{"formula": "free-standing HfO2 slab (parent phase: polar orthorhombic Pca21, orientation: (011), cation layers: 12)", "case": "polar axis [001], no adsorbates", "xc": "r2SCAN+rVV10", "remark": "not checked against measurements; it may have no barrier to the lower form; only metastable", "ECoN in cation layer 1 (numbered from the positive face of the polarization)": 4.7, "ECoN in cation layer 2 (numbered from the positive face of the polarization)": 6.0, "ECoN in cation layer 3 (numbered from the positive face of the polarization)": 6.7, "ECoN in cation layer 4 (numbered from the positive face of the polarization)": 6.8, "ECoN in cation layer 5 (numbered from the positive face of the polarization)": 6.5, "ECoN in cation layer 6 (numbered from the positive face of the polarization)": 6.5}